Simulation summary

We ran hybrid DFT (HSE06) on O6SbSr2Y in C2/m, No. 12 and found that its mean distance from the Y site to its 6 nearest neighbours is 2.223 Å.
We ran DFT (r2SCAN) on ordered YAl0.5In0.5O3 in P21/c, No. 14 and found that its mean distance from the Y site to its 6 nearest neighbours is 2.348 Å.
When Ge2O7ScY in C2, No. 5 is calculated with hybrid DFT (HSE06), the mean distance from the Y site to its 6 nearest neighbours is 2.286 Å.
When AsBiPSbY4 in P2/m, No. 10 is calculated with DFT (r2SCAN), the mean distance from the Y site to its 6 nearest neighbours is 3.005 Å.
We ran DFT (r2SCAN) on InN4Sc2Y in P2/m, No. 10 and found that its mean distance from the Y site to its 6 nearest neighbours is 2.376 Å.
When HfO5Y2 in C2/c, No. 15 is calculated with DFT (r2SCAN), the mean distance from the Y site to its 6 nearest neighbours is 2.304 Å.